Simulation summary

crystal & system & functional & remark & result \\
\hline
Ru/o-Hf₀.₅Zr₀.₅O₂/Ru stack in short circuit ((111)-oriented Pca2_1 film, (0001)-oriented metal) & 6 cation planes thick, ordered alloy, hcp Ru strained to fit the film, abrupt single-domain model, polarization counted from cubic fluorite, with Nb in place of all the outermost cations and 1/2 O added for each outermost cation at its top interface & r²SCAN+rVV10 & not checked against measurements & ferroelectric modulation of the two-interface mean electron barrier (P↑ minus P↓) 0.15 eV; energy difference between polarization states (up minus down) -0.51 J m⁻²; first-order offset voltage applied to the top electrode to make Pup and P_down equally stable 0.68 V \\
W/o-Hf₀.₅Zr₀.₅O₂/W stack in short circuit ((001)-oriented Pca2_1 film, (110)-oriented metal) & 8 cation planes thick, ordered alloy, bcc W strained to fit the film, single domain, polarization counted from cubic fluorite, with Si in place of all the outermost cations at its top interface & LDA on r²SCAN+rVV10 geometries & not checked against measurements; an interface reacted & ferroelectric modulation of the two-interface mean electron barrier (P↑ minus P↓) -0.45 eV; energy difference between polarization states (up minus down) 0.10 J m⁻² \\
shorted capacitor of wurtzite Al0.67Sc0.33N (0001) on Ti-ended TiN(111) and under Al(111) & 8 cation planes thick, ordered alloy with zigzag chains of the rarer cation, rock-salt TiN and fcc Al strained to fit the film, abrupt single-domain model & PBEsol on r²SCAN+rVV10 geometries & not checked against measurements; the bottom electrode is strained by up to 5.6%; an electrode reconstructed & ferroelectric modulation of the two-interface mean electron barrier (P↑ minus P↓) -0.56 eV; energy difference between polarization states (up minus down) -0.73 J m⁻² \\
a shorted capacitor of wurtzite Al0.67Sc0.33N (0001) between Al(111) electrodes & 8 cation planes thick, ordered alloy with zigzag chains of the rarer cation, fcc Al strained to fit the film, abrupt single-domain model, with 1 N removed and 1 O added for each outermost cation at its top interface & LDA on r²SCAN+rVV10 geometries & not checked against measurements; an electrode reconstructed; carriers spilled into the film in r2SCAN+rVV10, so barriers and fields reflect a pinned band edge, not the interface & ferroelectric modulation of the two-interface mean electron barrier (P↑ minus P↓) -0.57 eV \\
a shorted capacitor of tetragonal (P4mm) PbTiO3 (001) between TiN(001) electrodes & 16 cation planes thick, ending in TiO2 below and PbO above, rock-salt TiN strained to fit the film, abrupt single-domain model & r²SCAN+rVV10 & not checked against measurements; the electrode is strained by up to 8.1%; sensitive to the k-mesh; carriers spilled into the film in r2SCAN+rVV10, so barriers and fields reflect a pinned band edge, not the interface & ferroelectric modulation of the two-interface mean electron barrier (P↑ minus P↓) 0.08 eV \\
(0001)-oriented wurtzite Al₀.₆₇Sc₀.₃₃N between shorted (111)-oriented platinum electrodes & 8 cation planes thick, ordered alloy with zigzag chains of the rarer cation, fcc Pt strained to fit the film, abrupt single-domain model, with Al in place of all the outermost cations at its top interface & TASK on r²SCAN+rVV10 geometries & not checked against measurements & ferroelectric modulation of the two-interface mean electron barrier (P↑ minus P↓) -0.26 eV \\
shorted MIM structure with TiN(001) plates and a (001)-oriented P4mm BaTiO₃ insulator & 16 cation planes thick, ending in TiO2 below and BaO above, rock-salt TiN strained to fit the film, abrupt single-domain model & LDA on r²SCAN+rVV10 geometries & not checked against measurements; the electrode is strained by up to 6.1%; carriers spilled into the film in r2SCAN+rVV10, so barriers and fields reflect a pinned band edge, not the interface; rough, as the potential in the film isn't linear & ferroelectric modulation of the two-interface mean electron barrier (P↑ minus P↓) 0.17 eV \\
short-circuited TiN(111)/wz-Al₀.₆₇Sc₀.₃₃N(0001)/TiN(111) heterostructure with each electrode terminated by its Ti plane & 8 cation planes thick, ordered alloy with zigzag chains of the rarer cation, rock-salt TiN strained to fit the film, abrupt single-domain model, with 2/3 N added for each outermost cation at its top interface & TASK on r²SCAN+rVV10 geometries & not checked against measurements; the electrode is strained by up to 5.6%; an electrode reconstructed & ferroelectric modulation of the two-interface mean electron barrier (P↑ minus P↓) -0.66 eV \\
ferroelectric Pca2_1 Hf₀.₅Zr₀.₅O₂(001) film sandwiched between Ti-terminated TiN(111) electrodes under short-circuit conditions & 8 cation planes thick, ordered alloy, rock-salt TiN strained to fit the film, abrupt single-domain model, polarization counted from cubic fluorite, with 1/2 F added for each outermost cation at its top interface & LDA on r²SCAN+rVV10 geometries & not checked against measurements; sensitive to spin & ferroelectric modulation of the two-interface mean electron barrier (P↑ minus P↓) 0.23 eV \\
Mo/o-Hf₀.₅Zr₀.₅O₂/Mo stack in short circuit ((001)-oriented Pca2_1 film, (110)-oriented metal) & 8 cation planes thick, ordered alloy, bcc Mo strained to fit the film, abrupt single-domain model, polarization counted from cubic fluorite, with 1/2 O removed for each outermost cation at its top interface & TASK on r²SCAN+rVV10 geometries & not checked against measurements & ferroelectric modulation of the two-interface mean electron barrier (P↑ minus P↓) -0.22 eV \\